DFT results

With r²SCAN+rVV10, we obtain for La<sub>5</sub>PTe<sub>4</sub> (space group No. 139) a lightness in the CIE L*a*b* color space of 50, a colour parameter a* of -4, a CIE b* of -5 and a C* (CIELAB color) of 6.

With hybrid DFT (HSE06), we obtain for NbSBr<sub>3</sub> (space group No. 15) a theoretical energy gap of 1.82 eV.

With DFT (r2SCAN), we obtain for CdScIO<sub>6</sub> (space group No. 163) an electron band mass of 0.46 m_e.

Calculations on NaPb2LaBr8 (space group P2/m) with hybrid DFT (HSE06) yield a theoretical energy gap of 4.02 eV.

With DFT (r2SCAN), we obtain for Ir<sub>2</sub>CrGe (space group No. 139) a mean atomic volume of 13.8 Å³/atom.

With r²SCAN+U+rVV10, we obtain for Co(O<sub>2</sub>)F<sub>2</sub> (space group No. 13) a mean Bader charge on cobalt atoms of 1.54 e, a mean Bader charge on oxygen atoms of 0.00 e and a mean Bader charge on fluorine atoms of -0.77 e.

Calculations on ZrPdIn (space group P63/mmc) with DFT (r2SCAN) yield an absolute value of the nuclear quadrupole coupling constant of palladium of 97.1 MHz, a highest Pd NQR frequency of 29.1 MHz, a V<sub>zz</sub> at the In nucleus of 12.7 ×10²¹ V/m², an asymmetry parameter of the electric field gradient at In of 0.00, an absolute value of the nuclear quadrupole coupling constant of indium of 237 MHz and a highest In NQR frequency of 39.6 MHz.

With DFT (r2SCAN), we obtain for Ca<sub>2</sub>ZnGa<sub>3</sub> (space group No. 69) a Drude plasma frequency of 4.30 eV, a root mean square (RMS) electron velocity on the Fermi surface of 6.71 ×10⁵ m/s, a ρλ of 19.0 ×10⁻¹⁶ Ω m², an ω<sub>p</sub>,min of 3.47 eV, a largest principal plasma frequency of 5.46 eV and a best-axis ρλ of 12.0 ×10⁻¹⁶ Ω m².